Calculations on a two-dimensional (2D) nanosheet of titanium(IV) sulfide with CHGNet 0.3.0 (machine-learned potential) yield an in-plane ⟨Y2D⟩ of 55.83 N/m.